formula, functional, remark, distance to the nearest Ta atom (at the easiest hop's saddle) [Å], height above the clean surface's outermost atom (at the easiest hop's saddle) [Å], Bader charge (at the easiest hop's saddle) [e], magnitude of its Hirshfeld spin moment (at the easiest hop's saddle) [μB]
one Co adatom on surface-alloyed Ta(110) (top-layer atomic ratio Co:Ta = 1:3), PBEsol, functionals disagree on its spin; the added element's arrangement is assumed, 2.28, 1.75, -0.50, 0.82